Calculated properties

Formula & Symmetry & System & Functional & Remark & Result \\
\hline
gaseous HfCp(NH2)3 & - & - & PBE0-D3(BJ) & - & shortest centre–ligand Hf–C bond length 2.480 Å; max. Hf-C bond length (central atom to ligand) 2.562 Å; d(Hf-N), centre to ligand 2.038 Å; IAO net atomic charge on the central hafnium atom 1.40 e; q(Hf) of the central atom from Bader analysis 2.44 e \\
amorphous oxide with a metal composition of In:Ga:Zn = 1:3:2 & - & O atom (bonded to 1 In and 2 Ga at 1.84 to 2.19 Å), pristine, quenched model 5 & LAK on r²SCAN geometries & such values missed their lab check; a learned potential made the glass & nuclear quadrupole coupling constant C_Q of ¹⁷O 4.01 MHz \\
2H-aluminum nitride & - & germanium–oxygen complex ($\mathrm{Ge_{Al}}$–$\mathrm{O_{N}}$), charge 0, atom: O with 3 Al at 1.79 to 1.81 Å, part of the defect & PBEsol ΔSCF on r²SCAN geometries & such values missed their lab check & O 1s BE shift referenced to the oxygen-on-nitrogen defect with charge +1 -2.39 eV \\
atomic H adsorbed on Ru(0001) precovered with 1.3 chd per nm² & - & 1.59 nm² cell, chd: 1,3-cyclohexadiene & rev-vdW-DF2 & this method missed its lab check on clean surfaces; the search may have missed a lower arrangement of the layer & E$_f$ [reference species: H$_2$(g)] -0.60 eV \\
freestanding (100)-oriented HfO$_2$ thin film 6 cation layers thick, cut from the ferroelectric orthorhombic Pca2_1 phase & - & bulk P along [001], HF surface density of 1 per 25 Å² on each of the two faces & HSE06 on r²SCAN+rVV10 geometries & not checked against measurements; sensitive to the arrangement of H; the k-mesh can miss a band edge & electron affinity E$_{vac}$ − E$_C$ (bulk E$_C$, avg. of both faces) 2.70 eV \\
thermal ALD of CoSi2 on Si-terminated CoSi2(111) from Co(Me-amd)2, then Si2H6 & - & doses: 10 Pa for 2 s then 100 Pa for 10 s, with 5 s purges, Me-amd: N,N'-dimethylacetamidinate & a mean-field microkinetic model on rev-vdW-DF2 (worse than guessing on published processes) & this model missed its lab check; growth from the precursor alone may be false; the precursor already loosens a ligand as it lands; the model has no sink for the precursor's carbon, so any that stays limits growth; unlimited, CVD-like growth from an endless supply of gas, with solid C favoured; the amount may depend on the film's assumed reach & net Co GPC at 400 °C 120 atoms/nm²; net Si GPC at 400 °C 240 atoms/nm² \\
[MoO(OH)$_4$]- in aqueous media & - & square pyramidal, doublet & ωB97M-V/SMD//B3LYP-D4 with 12 explicit outer waters & - & average total IAO charge on the outer-sphere water molecules -0.34 e \\
CuAl$_2$ (copper dialuminide) & I4/mcm & indium impurity atoms dissolved, element-rich limits at μ$_i$ = μ$_i$(pure element) or where a vacancy formation energy reaches zero, other compounds neglected & optB86b-vdW on r²SCAN geometries & the same calculation in r2SCAN missed its lab check & equilibrium activation energy Q for diffusion via Al vacancies in the Cu-rich limit, measured from its lowest-energy site 1.60 eV; activation energy for Al-vacancy-mediated diffusion at equilibrium under Al-rich conditions, referenced to the most stable site 1.84 eV \\
OH/H-terminated Si(100)-(2×1) (one of each per dimer, all OH on the same side of the dimer row) & - & Hf atom (bonded to 4 Cl, and to 2 O of the surface) of intact adsorbed HfCl4, adsorbed at an areal density of 0.85/nm² & r²SCAN ΔSCF on r²SCAN+rVV10 geometries & its lab check passed, but had no case like this; its calibration, in a metal, may not carry over; less sure, as electrons probably drifted into a level that the hole pulls down; less sure for a transition metal in a compound & Hf 4f7/2 BE (vs. E$_{vac}$ of the adsorbate-free surface, one-point calibration to experiment) 21.74 eV \\
the gas-phase dissociative electron attachment e⁻ + CHClBr2 → CClBr2 + H⁻ & - & - & PBE0-D3(BJ)//ωB97X-D3(BJ) & not checked against measurements & E$_{th}$ (thermochemical, 0 K) 3.18 eV \\
cubic boron nitride & - & boron-site hafnium & DD-RSH-CAM & - & closest hafnium–nitrogen distance, charge state +1 1.89 Å; Δr(Hf) from the lattice site, q = +1 0.03 Å; closest hafnium–nitrogen distance, charge state 0 1.88 Å; Δr(Hf) from the lattice site, q = 0 0.19 Å \\
charge-compensated Ca-doped tetragonal ZrO$_2$ (P42/nmc) with Ca on 3.12% of cation sites and vacancies on 1.56% of O sites & - & -1% biaxial strain relative to the polar phase's (111) plane, lowest-energy orientation for this phase, one Zr$_{31}$CaO$_{63}$ SQS cell & DFT-PBEsol & not checked against measurements & calculated band-gap energy (counting any defect levels) 3.9 eV \\